Calculated properties

Crystal	Case	Method	Remark	Relative energy of the initial configuration (zero: neutral passivated defect alone + gaseous H2O) [eV]	Energy at the top of the reaction barrier, taking the isolated uncharged passivated site plus H2O in vacuum as zero [eV]	EFS relative to isolated neutral passivated site + H2O(g) [eV]
SiO2 on Si0.5Ge0.5(001) coherently strained to Si	Si dangling bond (backed by two Si and one Ge, a centre of the Pb family) near the interface, 0.9 Å into the Si0.5Ge0.5 from interface 1, total charge 0, reaction: Si-Cl + H2O → Si-OH + HCl	r²SCAN+rVV10	one path at one site in one model; not checked against measurements	-0.14	0.52	0.34